When the reaction OH* + AcOH → OAc* + H2O (surface group's replacement) on amorphous InGaZnO$_4$ with a surface OH density of 6.9 nm⁻² (1.16 nm² cell) is calculated with r2SCAN+rVV10 (remark: one patch of a glass that a learned potential made), the length of the new Ga-O bond in the product is 1.94 Å.